DFT results

HSE predicts that CrSnSbO<sub>6</sub> (space group P-31c, no. 163) has a calculated band gap of 2.9 eV.
r²SCAN+U predicts that CaMnB<sub>2</sub>O<sub>5</sub> (space group P2<sub>1</sub>/c, no. 14) has a m<sub>h</sub>* along c of 2.6 mₑ and a hole effective mass perpendicular to the bc plane of 44 mₑ.
r²SCAN predicts that Cu<sub>2</sub>In<sub>2</sub>SeS<sub>3</sub> (space group C2, no. 5) has a barycentre of the filled part of the Se 4p band referenced to the valence band edge E<sub>v</sub> of -3.57 eV, a S 3p electron count per atom (filled states) of 4.8 and a barycentre of the filled part of the S 3p band referenced to the valence band edge E<sub>v</sub> of -4.12 eV.
r²SCAN+rVV10 predicts that Ba<sub>2</sub>TaSe<sub>2</sub>S<sub>2</sub> (space group I4/mmm, no. 139) (remark: metallic, and in good metals electrons carry most of the heat) has an electronic part of the thermal conductivity (WF law, r2SCAN, 300 K) of 8.4 W/m-K, a ratio of bulk modulus to shear modulus of 1.96, a longitudinal acoustic velocity of 4.29 km s⁻¹, a shear-wave speed c<sub>s</sub> of 2.37 km s⁻¹, a mean sound speed of 2.64 km s⁻¹, a Debye temperature (Θ<sub>D</sub>) of 262 K and a minimum lattice contribution to the thermal conductivity of 0.56 W/m-K.
r²SCAN+U shifted to the HSE06 gap predicts that Ca<sub>2</sub>ZrMoO<sub>6</sub> (space group P-1, no. 2) has a n at 589 nm along the indicatrix axis 49° from the crystallographic c axis of 2.22, a real part of the refractive index at 589 nm with the electric field 11° off the a axis of 2.30 and a refractive index n at 15° from [010] (λ = 589 nm) of 2.31.
r²SCAN gives Zr<sub>2</sub>Ir<sub>4</sub>P<sub>3</sub> (space group P-62m, no. 189) a density of states at the Fermi energy of 0.18 per eV per atom.
r²SCAN predicts that Ca<sub>2</sub>YbRuO<sub>6</sub> (space group P2<sub>1</sub>/c, no. 14) has an electric field gradient V<sub>zz</sub> at Ca of -2.42 ×10²¹ V/m², a η of the EFG at Ca of 0.45, a modulus of the calcium nuclear quadrupole coupling e²Qq/h of 2.38 MHz, a Ca NQR frequency ν<sub>NQR</sub> (highest line) of 0.500 MHz, an electric field gradient V<sub>zz</sub> at Ru of -1.23 ×10²¹ V/m² and a η of the EFG at Ru of 0.57.
r²SCAN predicts that the 119Sn Mössbauer parameters of Zr<sub>5</sub>Sn<sub>4</sub> (space group P6<sub>3</sub>/mcm, no. 193) has an average Mössbauer isomer shift (IS) referenced to CaSnO<sub>3</sub> or SnO<sub>2</sub> of 1.75 mm/s.
r²SCAN gives RbCaZrF7 (space group Cmcm) a ΔE<sub>f</sub> of -4.0 eV/atom.
r²SCAN gives gamma-ZrNiH<sub>3</sub> a C44 of 65.7 GPa, a C55 of 86.6 GPa and a C66 of 79.8 GPa.
r²SCAN gives Ni2TiIn (space group Fm-3m) an unscreened Drude plasma frequency ħω_p of 3.94 eV, a lowest plasmon frequency of 14.03 eV, a percentage of solar radiation absorbed by an opaque slab of 47 %, a daylight transmission at 10 nm thickness of 25 % and a mean ε2 over 800–2500 nm (interband only, no Drude term) of 26.
r²SCAN+rVV10 predicts that Ba<sub>2</sub>Sr<sub>2</sub>Pt (space group C2/m, no. 12) has a ΔE<sub>f</sub> of -0.4 eV/atom.